crystal & case & theory & remark & result \\
\hline
uncovered (110) face of molybdenum & Cl atom (bonded to 3 Mo of the surface; one of 3 alike) of reacted InCl3 (split into In (on Mo) and 3 × Cl (on Mo)), coverage 0.89 per nm² & PBEsol ΔSCF on r²SCAN+rVV10 geometries & its lab check passed, but had no case like this; other products may be lower & core-level Cl 2p3/2 binding energy (from the Fermi level, calibrated to one measured line) 199.42 eV \\
Si(100)-(2×1), with one NH2 and one H on each dimer, and every NH2 on the same side of the row & Cl atom (bonded to Zr; one of 4 alike) of intact adsorbed ZrCl4, coverage 0.85 per nm² & HSE06 ΔSCF on r²SCAN+rVV10 geometries & its lab check passed, but had no case like this & core-level Cl 2p3/2 binding energy (from the vacuum level of the adsorbate-free surface, calibrated to one measured line) 202.68 eV \\
hydroxylated m-HfO$_{2}$($\bar{1}$11) with terminal and bridging OH coverages of 2.3 and 2.3 nm⁻² & Cl atom (in C3H7Cl2Si; bonded to Si, and to Hf of the surface) of reacted Si(nPr)Cl3 (split into C3H7Cl2Si (on Hf and O) and Cl (on Hf)), coverage 0.76 per nm² & PBEsol ΔSCF on r²SCAN+rVV10 geometries & its lab check passed, but had no case like this; other products may be lower & core-level Cl 2p3/2 binding energy (from the vacuum level of the adsorbate-free surface, calibrated to one measured line) 204.98 eV \\
Ru(0001), with a quarter layer of O in hcp hollows (2×2) & Cl atom (bonded to 3 Ru of the surface; one of 2 alike) of reacted Si2Cl6 (split into Cl4Si2 (on O and Ru) and 2 × Cl (on Ru)), coverage 0.99 per nm² & PBEsol ΔSCF on r²SCAN+rVV10 geometries & its lab check passed, but had no case like this; other products may be lower & core-level Cl 2p3/2 binding energy (from the Fermi level, calibrated to one measured line) 198.69 eV \\
uncovered (111) face of copper & Cl atom (in Al2Cl5; bonded to Al, and to Cu of the surface; one of 2 alike) of reacted Al2Cl6 (split into Al2Cl5 (on Cu) and Cl (on Cu)), coverage 1.14 per nm² & PBEsol ΔSCF on r²SCAN+rVV10 geometries & its lab check passed, but had no case like this; other products may be lower & core-level Cl 2p3/2 binding energy (from the Fermi level, calibrated to one measured line) 198.52 eV \\
hydroxylated α-Al$_{2}$O$_{3}$(0001) (15.3 bridging OH/nm²) & Cl atom (bonded to Ta; accepting 2 H bonds from O; one of 5 alike) of intact adsorbed TaCl5, coverage 0.73 per nm² & HSE06 ΔSCF on r²SCAN+rVV10 geometries & its lab check passed, but had no case like this; a bond of the surface opens & core-level Cl 2p3/2 binding energy (from the vacuum level of the adsorbate-free surface, calibrated to one measured line) 203.26 eV \\
Ir(111) slab with a p(2×2) array of O adatoms in threefold fcc positions (¼ monolayer) & Cl atom (bonded to Hf, and to Ir of the surface; one of 2 alike) of intact adsorbed HfCl4, coverage 0.98 per nm² & RPBE ΔSCF on r²SCAN+rVV10 geometries & its lab check passed, but had no case like this & core-level Cl 2p3/2 binding energy (from the Fermi level, calibrated to one measured line) 198.36 eV \\
Si-terminated bare CoSi$_{2}$(111) surface (outermost trilayer Si-Co-Si) & Cl atom (in Cl3Ta; bonded to Ta) of reacted TaCl5 (split into Cl3Ta (on Co and Si), Cl (on Si) and Cl (on Co and Si)), coverage 0.91 per nm² & PBEsol ΔSCF on r²SCAN+rVV10 geometries & its lab check passed, but had no case like this; other products may be lower & core-level Cl 2p3/2 binding energy (from the Fermi level, calibrated to one measured line) 198.10 eV \\
bare m-ZrO$_{2}$($\bar{1}$11) surface & Cl atom (in Cl4Si2; bonded to Si, and to Zr of the surface) of reacted Si2Cl6 (split into Cl4Si2 (on O and Zr) and 2 × Cl (on Zr)), coverage 0.75 per nm² & PBEsol ΔSCF on r²SCAN+rVV10 geometries & its lab check passed, but had no case like this; other products may be lower & core-level Cl 2p3/2 binding energy (from the vacuum level of the adsorbate-free surface, calibrated to one measured line) 205.53 eV \\
dried amorphous SiO2, with strained, exposed Si and 1.4 free OH per nm² & Cl atom (in ClF; bonded to F, and to O of the surface) of reacted ClF3 (split into ClFO (with O from the slab, with no bond to the surface) and 2 × F (on Si)), coverage 0.69 per nm² & r²SCAN ΔSCF on r²SCAN+rVV10 geometries & its lab check passed, but had no case like this; one small patch, and a learned potential made the glass; the surface is metastable, as it has a lower form; other products may be lower; less sure, as electrons probably drifted into a level that the hole pulls down & core-level Cl 2p3/2 binding energy (from the vacuum level of the adsorbate-free surface, calibrated to one measured line) 211.05 eV \\
β-Si$_{3}$N$_{4}$(0001) surface with 6.0 NH$_{2}$ and 6.0 NH groups per nm² & Cl atom (in Cl4W; bonded to W; one of 4 alike) of the adsorbed product of the step N-H* + WCl5 → N-WCl4* + HCl, coverage 0.67 per nm² & HSE06 ΔSCF on r²SCAN+rVV10 geometries & its lab check passed, but had no case like this; the product may have lower forms & core-level Cl 2p3/2 binding energy (from the vacuum level of the adsorbate-free surface, calibrated to one measured line) 202.00 eV \\
clean NiSi(010) slab (Miller indices referred to the Pnma cell with b shortest) & Cl atom (bonded to Si of the surface) of reacted MoOCl4 (split into Cl3MoO (on Ni and Si) and Cl (on Si)), coverage 0.89 per nm² & PBEsol ΔSCF on r²SCAN+rVV10 geometries & its lab check passed, but had no case like this; the thin slab distorts; the surface is metastable, as it has a lower form; other products may be lower & core-level Cl 2p3/2 binding energy (from the Fermi level, calibrated to one measured line) 198.44 eV \\
TiN(111), with a full layer of O in the places of the next N, and H on one O in three & Cl atom (bonded to Ti of the surface) of adsorbed atomic Cl, coverage 1.08 per nm² & r²SCAN ΔSCF on r²SCAN+rVV10 geometries & its lab check passed, but had no case like this; an idealized termination; a bond of the surface opens; the hole is probably overscreened in this small cell & core-level Cl 2p3/2 binding energy (from the Fermi level, calibrated to one measured line) 199.33 eV \\
non-crystalline InGaZnO$_{4}$ carrying 6.9 OH per nm² of surface & Cl atom (in Cl2Ga; bonded to Ga; one of 2 alike) of reacted GaCl3 (split into Cl2Ga (on O) and Cl (on Zn)), coverage 0.86 per nm² & r²SCAN ΔSCF on r²SCAN+rVV10 geometries & its lab check passed, but had no case like this; one small patch, and a learned potential made the glass; the surface is metastable, as it has a lower form; other products may be lower & core-level Cl 2p3/2 binding energy (from the vacuum level of the adsorbate-free surface, calibrated to one measured line) 204.10 eV \\
bare RuAl(110) & Cl atom (in Cl3Hf; bonded to Hf; Cl-Hf 2.38 Å) of reacted HfCl4 (split into Cl3Hf (on Al and Ru) and Cl (on Al and Ru)), coverage 1.00 per nm² & RPBE ΔSCF on r²SCAN+rVV10 geometries & its lab check passed, but had no case like this; other products may be lower & core-level Cl 2p3/2 binding energy (from the Fermi level, calibrated to one measured line) 198.65 eV \\
NiAl(110) (clean surface) & Cl atom (bonded to B) of intact adsorbed BCl3, coverage 1.08 per nm² & r²SCAN ΔSCF on r²SCAN+rVV10 geometries & its lab check passed, but had no case like this & core-level Cl 2p3/2 binding energy (from the Fermi level, calibrated to one measured line) 198.79 eV \\